Calculated properties

HISS run on bixbyite indium(III) oxide in Ia-3, no. 206, Cu dopant on an In site (Cu(In)), indium site having 6 oxygen neighbours, mean distance 2.18 Å, excess of spin-up over spin-down worth 2 μB at charge 0 and 1 μB at charge -1, charge -1 relaxed to a metastable form (remark: such barriers missed their lab check, and real ones can be far lower) finished: nonradiative electron capture barrier in the Marcus approximation, charge state 0 before capture = 0.11 eV
HISS run on gallium(III) nitride, Ir dopant on a Ga site (Ir(Ga)), total magnetic moment 0 μB for q = +2 and 1 μB for q = +1 (remark: such barriers missed their lab check, and real ones can be far lower) finished: nonradiative electron capture barrier in the Marcus approximation, charge state +2 before capture = 1.12 eV, height of the crossing point above the initial-state minimum in the configuration coordinate diagram, hole capture at q = +1 = 0.31 eV, Marcus-theory energy barrier to hole capture, initial charge +1 = 0.25 eV
HISS run on silicon, B-Ni pair (B(Si)–Ni(i)), total magnetic moment 1 μB for q = 0 and 0 μB for q = -1 (remark: other motions may carry the capture; such barriers missed their lab check, and real ones can be far lower) finished: nonradiative electron capture barrier in the Marcus approximation, charge state 0 before capture = 0.13 eV
r²SCAN run on monoclinic hafnia in P21/c, no. 14, Mn dopant on a Hf site (Mn(Hf)), total magnetic moment 4 μB for q = -1 and 5 μB for q = -2 (remark: the host also self-traps holes; such barriers missed their lab check, and real ones can be far lower) finished: Marcus-theory energy barrier to hole capture, initial charge -2 = 0.25 eV
HISS run on m-zirconium dioxide, Ca dopant on a Zr site (Ca(Zr)), total magnetic moment 0 μB for q = 0 and 1 μB for q = -1 (remark: one charge is never the lowest (negative U); the carrier changes its orbital on the way; one vibration describes it poorly; the host also self-traps holes; from an extrapolated curve; such barriers missed their lab check, and real ones can be far lower) finished: Marcus-theory energy barrier to hole capture, initial charge -1 = 0.20 eV
DD-r²SCAN run on InGaZnO4 in P2/m, No. 10, Tc substituting for Ga, with its cations ordered, net spin 2 μB at charge +2 and 3 μB at charge +1 (remark: such barriers missed their lab check, and real ones can be far lower) finished: nonradiative electron capture barrier in the Marcus approximation, charge state +2 before capture = 0.01 eV, height of the crossing point above the initial-state minimum in the configuration coordinate diagram, hole capture at q = +1 = 0.22 eV, Marcus-theory energy barrier to hole capture, initial charge +1 = 0.17 eV
HISS run on 4H-silicon carbide, Ni dopant on a Si site (Ni(Si)), hexagonal Si site, spin moment 2 μB in charge state 0 and 3 μB in charge state -1 (remark: such barriers missed their lab check, and real ones can be far lower) finished: Marcus-theory energy barrier to hole capture, initial charge -1 = 0.40 eV
r²SCAN run on indium(III) phosphide, vacancy on the P sublattice (V(P)), total magnetic moment 1 μB for q = +2 and 0 μB for q = +1 (remark: one charge is never the lowest (negative U); one vibration describes it poorly; one charge would lose its carrier to a band; from an extrapolated curve; such barriers missed their lab check, and real ones can be far lower) finished: nonradiative electron capture barrier in the Marcus approximation, charge state +2 before capture = 0.20 eV, Marcus-theory energy barrier to hole capture, initial charge +1 = 0.26 eV